When a B atom (bonded to 3 F, and to O of the surface) of intact adsorbed BF3 on dehydrated amorphous SiO2 surface exposing strained silicon atoms and bearing 1.4 free OH groups per square nanometer (coverage 0.69 per nm²) is calculated with r2SCAN ΔSCF on r2SCAN+rVV10 geometries (remark: its lab check passed, but had no case like this; one small patch, and a learned potential made the glass; the surface is metastable, as it has a lower form; at best metastable, as a reacted form is lower), the core-level B 1s binding energy (from the vacuum level of the adsorbate-free surface, calibrated to one measured line) is 199.63 eV.